Calculated properties

Crystal, System, Theory, Remark, Result
LaF3(0001) facet, "reaction La(CF3COO)3* → La vacancy + La(CF3COO)3(g) at a top La atom (originally bonded to 9 F), simulation cell with a 1.33 nm² cross-section parallel to the surface", HSE06-D3(BJ)//r2SCAN+rVV10, not checked against measurements, ΔE_des of the etch product 6.30 eV
periclase (magnesium oxide), "substitutional scandium on the magnesium site, charge 0, spin 1/2, about D4h symmetry, nucleus: Mg with 6 O at 2.10 to 2.11 Å, 2.98 Å from the atom with the most spin, mean of 4 alike", HSE06, the isotropic part lacks core polarization, ²⁵Mg Fermi contact term a_iso 0.70 MHz; ²⁵Mg axial hyperfine parameter b (A∥ = a + 2b) -0.24 MHz